## ordered Mg₁.₅Zn₀.₅Au [P4/mmm], (101)-oriented surface, 9.4 Å film
r²SCAN results
surface energy per unit area: 1.10 J m⁻²

## LaOH [F-43m], (110) surface, 11.9 Å film
HSE results
ionization potential (IP): 5.04 eV

## CaScAsO [Pmma], neutral As-on-Ca antisite, 32-atom cell, from the pure elements
r²SCAN+D3(BJ) results
E_form: 5.46 eV

## chalcopyrite ZnSnP2 [I-42d], Te substituting for Zn, 10% Te
DD-r²SCANH results
computed maximum gap around the Fermi energy: 1.277 eV
computed energy gap between occupied and unoccupied states: 1.277 eV
experimental value: undoped ZnSnP2 (chalcopyrite, I-42d): band gap 1.45 eV

## NiS2 [P21/c], sheet, 2 layers
HSE results
computed band gap Eg: 1.94 eV
experimental value: bulk NiS2 (vaesite, Pa-3): band gap 0.3 eV (300 K, approximate value)

## Zr₆C₅ [C2/m], neutral Bᵢ center, 33-atom cell
GGA-PBEsol results
average DOS within approximately ±0.4 eV of the Fermi level: 0.280 states/eV per atom

## Zr₂Co₁₂Si₇ [P6̄], Ga_Si center (site 1 of 3), 1 in 14
r²SCAN results
remark: doubtful: the cells may be in different spin or electronic states, so their differences needn't come from the stated change
cell length a: 8.967 angstrom
lattice parameter c: 3.607 angstrom
average of the 3 shortest interatomic distances from the doping site: 2.258 angstrom
per-atom volume change ΔV/V0: 1.389 %

## In₂GaTe₃ [I4/mmm], (100)-oriented surface, 8.6 Å film
GGA-PBEsol results
computed band gap Eg: 0.00 eV

## Cs₂KLi₃Se₃O₁₂ [Imm2]
r²SCAN+D3(BJ)-ATM results
average volume per atom: 18.8 Å³ per atom

## TiTa₂V₃C₃ [P3m1], Fe_V center (site 1 of 3), 1 in 12
GGA-PBEsol results
average DOS within approximately ±0.4 eV of the Fermi level: 0.636 states/eV per atom

## NbMn₄P₂ [P4₂/mnm], (100)-oriented surface, 13.4 Å film
GGA-PBEsol results
remark: doubtful
magnetization M: 0.33 μB/atom

## Ta₅Mo₄Co [P4/mmm]
MACE-MPA-0 (machine-learned potential) results
polycrystalline shear modulus in the Voigt-Reuss-Hill approximation: 77.75 GPa
Young's modulus (Voigt–Reuss–Hill average): 211.2 GPa
single-crystal elastic constant C11: 431.5 GPa
single-crystal elastic constant C12: 163.9 GPa
single-crystal elastic constant C13: 153.6 GPa
single-crystal elastic constant C33: 424.5 GPa

## ThPt₂ [I4/mmm], (100)-oriented surface, 6.2 Å film
r²SCAN results
average nearest-neighbor distance: 2.821 angstrom
geometric slab thickness excluding atomic radii: 4.107 angstrom
minimum interatomic distance: 2.754 angstrom

## ordered PtSe₁.₅S₀.₅ [P2/m]
PET-OMAD-S (machine-learned potential) results
remark: doubtful: it includes the strain energy of another functional's geometry
formation energy per atom: -0.40 eV atom⁻¹

## CaAl2Te4 [I422], Sb substituting for Te, 1 in 16
DD-r²SCANH results
remark: doubtful
computed maximum gap around the Fermi energy: 1.144 eV

## CaMg₁₁Pd [C2/m], neutral v_Ca center, 52-atom cell, from the pure elements
GGA-PBEsol results
E_form: 2.21 eV